Calculated properties

LC-ωPBE-D3(BJ)/SMD//B3LYP-D4 with no outer waters gives the aqueous conversion of [Ce(C5H7O2)(H2O)6]³⁺ (square antiprismatic, singlet, ligand bound by 2 carbonyl O) to [Ce(C5H7O2)(H2O)7]³⁺ (capped square antiprismatic, singlet, ligand bound by 2 carbonyl O) (balanced by liquid water; ligand, in any protonation state: acetylacetonate) (remark: not checked against measurements) a standard Gibbs energy change at 25 °C of 8.2 kJ/mol.
PBEsol gives the band of the N-H stretch of NH bonded to C and two Mo (one mode per cell) at the reacting site after the step aniline → NHPh* + H* (aniline dissociates at a bond to H) on bare Mo(110) (1.1 nm² cell) (remark: not checked against measurements; the product may have lower forms) an infrared intensity (per cell, field normal to the surface) of 0.5 km/mol.